rhodium atom replacing molybdenum in a free-standing 2H-MoS₂ monolayer by DFT-HSE06 (remark: a hybrid suits the metal reservoir poorly; a lower bound, as the guest's own compounds aren't counted; not checked against measurements) -> defect formation energy in the neutral charge state, Mo-rich limit, bulk fcc Rh as the Rh reservoir 4.01 eV, defect formation energy in the neutral charge state, S-rich limit, bulk fcc Rh as the Rh reservoir 1.09 eV
polar orthorhombic ZrO₂ (space group 29) with a cation-site Si fraction of 6.25%, (001) film, -3% biaxial strain, one Zr₃₀Si₂O₆₄ SQS by r²SCAN+rVV10 -> ECN of Si 4.6, average first-shell bond length of Si 1.739 Å, ECN of Zr 6.6, average first-shell bond length of Zr 2.123 Å, ECN of O 3.1, average first-shell bond length of O 2.072 Å
bare Cu(111), surface Cu atom (bonded to 9 Cu, and to C of the adsorbate; 0.1 Å above the adsorbate-free surface's top heavy atom; one of 2 alike) beside the adsorbed product of the step RuCp2 → Ru(C5H5)* + C5H5*, coverage 1.14 per nm² by PBEsol ΔSCF on r²SCAN+rVV10 geometries (remark: its lab check passed, but had no case like this; the product may have lower forms) -> Cu 2p3/2 binding energy (referenced to the Fermi level, calibrated to one measured line) 932.78 eV, Cu 2p3/2 binding energy shift relative to the substrate peak -0.03 eV
interstitial O₂ molecule in a-InZnO with In:Zn = 1:5, charge -1, as a superoxide ion, with O bonded to Zn at 2.03 Å, Zn at 2.16 Å, Zn at 2.33 Å, and O bonded to Zn at 2.08 Å, Zn at 2.37 Å by DFT-r2SCAN (remark: a learned potential made the glass) -> d_O–O 1.344 Å, highest harmonic vibrational frequency of the defect atoms (host fixed) 1061 cm^-1, average Bader charge of those O atoms -0.46 e
substitutional nitrogen impurity (N_O) in an amorphous oxide of In and Ga in the atomic ratio 1:2, site-averaged (n = 5), defect anion environment 2 In + 2 Ga, EF at the conduction band minimum, reference states ½N₂ and ½O₂ by DFT-HSE06 (remark: a learned potential made the glass; not checked against measurements, and a related check on crystals missed) -> defect formation energy E^f[X^q] for q = -1 3.47 eV
gaseous RhBr, name: rhodium monobromide by binary-encounter-Bethe (BEB) theory on Hartree-Fock orbitals with an ωB97M-V threshold (remark: not checked against measurements; its ionization threshold is unsure; Hartree-Fock's electronic state may differ from DFT's) -> electron-impact ionisation rate coefficient for Maxwellian electrons at kT = 2 eV 6.2e-16 m³/s, electron-impact ionisation rate coefficient for Maxwellian electrons at kT = 3 eV 4.1e-15 m³/s, electron-impact ionisation rate coefficient for Maxwellian electrons at kT = 5 eV 2.1e-14 m³/s, electron-impact ionisation rate coefficient for Maxwellian electrons at kT = 10 eV 9e-14 m³/s
bare Mo(110), reaction MoO2(acac)2 → MoO(acac)2* + O* (MoO2(acac)2 = bis(acetylacetonato)dioxomolybdenum) at a full inhibitor layer of aniline (bound by aniline → C6H6N* + ½ H2; 2.6 per nm²), 1.54 nm² cell, gas at 10 Pa by transition-state theory on optB88-vdW//r²SCAN+rVV10 (remark: not checked against measurements; from a constrained structure, not a true saddle; the product can fall back, so it assumes a further step that takes 1 s; with estimated vibrations) -> lg(r_net / s⁻¹) per site, competing pathways excluded, T = 150 °C -1.6, lg(r_net / s⁻¹) per site, competing pathways excluded, T = 250 °C -2.0, lg(r_net / s⁻¹) per site, competing pathways excluded, T = 350 °C -3.7
dissociation of [MoO₃(C₂H₄NO₂)(H₂O)]⁻ into [MoO₃(C₂H₄NO₂)(OH)]²⁻ and H⁺ in water, ligand, in any protonation state: glycinate by ωB97M-V/SMD//B3LYP-D4 with 12 explicit outer waters plus a DLPNO-CCSD(T) correction found without them (remark: the same calculation in ωB97M-V/SMD missed its lab check; the method's mean absolute error on like measurements is 1.9 log units) -> pKa (25 °C) 15.7
Gd-substituted GaN in the zinc blende structure, with a Gd cation site fraction of 8.33%, zero pressure, one Ga₄₄Gd₄N₄₈ SQS by DFT-r2SCAN (remark: not checked against measurements) -> energy above the wurtzite phase 24.1 meV per formula unit
gaseous In(OAc)⁻, doublet, anion of: (acetato)indium by ωB97X-D3(BJ) -> charge on the In atom from Hirshfeld population analysis (HPA) -0.36 e, Hirshfeld charge on the acetato ligand -0.64 e, Hirshfeld spin population on the In atom 0.94, Hirshfeld spin population on the acetato ligand 0.06
clean NiSi(010) surface (indexed in Pnma with b as the shortest axis), surface Si atom (bonded to H, 4 Ni and Si; 0.1 Å above the adsorbate-free surface's top heavy atom; one of 2 alike) beside reacted Si2H6 (split into H4Si2 (on Ni) and 2 × H (on Si)), surface coverage 0.89 nm⁻² by PBEsol ΔSCF on r²SCAN+rVV10 geometries (remark: its lab check passed, but had no case like this; the thin slab distorts; the surface is metastable, as it has a lower form; other products may be lower) -> Si 2p3/2 binding energy (referenced to the Fermi level, calibrated to one measured line) 99.38 eV, Si 2p3/2 binding energy shift relative to the substrate peak -0.38 eV
GaAs (F-43m), Sc on Ga's site at the intrinsic stacking fault on (111), charge 0 by HSE06 on r²SCAN geometries (VASP) (remark: not checked against measurements) -> E_seg at the site nearest the fault plane, negative for binding -0.111 eV